With ωB97M-V/SMD//B3LYP-D4, we obtain for the second transition state in the aqueous cleavage of the Si-N bond of Si(NH2)2F-N(SiH3)2 (a cluster model of silicon nitride) by water (3 further explicit waters, in pure water, associative path; at this point: 3 H transfers) a WBI(Si–N_leaving) of 0.68, a q_IAO(central Si) of 1.78 e and an IAO charge q(N) of the leaving atom of -1.32 e.

With r2SCAN+rVV10, we obtain for the reaction [CHO2]* + HfCp(NMe2)3 → NMe2* + [CHO2]Hf(C5H5)(NMe2)2* (HfCp(NMe2)3 = (cyclopentadienyl)tris(dimethylamido)hafnium) at a full inhibitor layer of HCOOH (bound by HCOOH → CHO2* + ½ H2; 6.7 per nm²) on clean Cu(111) (cell footprint 1.48 nm²) (remark: not checked against measurements; a lower path may exist; a surface atom is drawn up, over an unknown barrier; an unconfirmed saddle) an energy of the transition state with respect to the separated reactants of 0.85 eV and an activation energy Ea referenced to the adsorbed state of 1.80 eV.

Calculations on a step running parallel to [011] on Al-terminated (100) terraces of NiAl [Pm-3m] (unreconstructed, one layer high, from the vicinal (6 -1 1) surface with terraces 12.2 Å wide, second lowest-energy edge termination in PBEsol at midway chemical potentials, whose least coordinated atom is Al with 6 neighbours, stoichiometric, mean over the Al atoms with 9 neighbours within 2.98 Å) with PBEsol yield an atomic shift from the bulk-truncated position perpendicular to the vicinal plane (positive toward the vacuum) of -0.04 angstrom and a mean bond strain with respect to the bulk crystal of -0.8 %.

Calculations on an O atom (neighbours Zn at 1.87 Å (which has 4 O), Zn at 1.99 Å (5 O), In at 2.02 Å (5 O); 3.66 Å from the defect) at an O vacancy holding one H (charge -1; as H on metal; the missing O was bonded to 1 Ga and 2 Zn; nearest metals Zn at 1.8 Å, Zn at 2.5 Å, Ga at 2.7 Å, Zn at 3.4 Å and Ga at 3.8 Å) in amorphous InGaZnO4 of low density (5.53 g/cm³) with r2SCAN (remark: not checked against measurements; a learned potential made the glass; metals trap two of the electrons, and in HSE06 such forms are almost never as stable as charge +1; without the cell's charged background, about 0.2 eV higher per unit of positive charge; with the core hole its sign may differ) yield an initial-state ΔBE(O 1s) vs. the O mean in the defect-free film of -0.91 eV and an O 1s binding energy shift in the initial-state approximation, relative to the same atom without the defect of -1.03 eV.

With PBEsol on HSE06 geometries, we obtain for the vacancy–Y complex (VO–YHf) in monoclinic HfO2 (charge 0, spin 1/2, on the O site with 3 Hf at a mean 2.08 Å, about C1 symmetry, nucleus: O with 3 Hf at 2.05 to 2.11 Å, 2.11 Å from the atom with the most spin) (remark: the sign means little, as η is near 1) a ¹⁷O quadrupole coupling constant of 1.09 MHz.

With PBE0-D3(BJ)//ωB97X-D3(BJ), we obtain for the gas-phase dissociative ionization e⁻ + Se(NH2)(NEtMe) → Se(NEtMe) + NH2⁺ + 2 e⁻ (remark: not checked against measurements) a minimum energy thermochemically required for the reaction at 0 K of 13.22 eV.

Calculations on intact adsorbed Ti(NMe2)4 on bare, unpassivated (110) RuAl (coverage 1.00 × 10¹⁴ cm⁻²) with r2SCAN on r2SCAN+rVV10 geometries yield a WF after adsorption of 3.39 eV.

Calculations on the gas-phase dissociation of the weakly bound complex CH2FBr⁻ into CHFBr and H⁻ with ωB97M-V//ωB97X-D3(BJ) (remark: not checked against measurements) yield an E_diss at 0 K of 4.10 eV.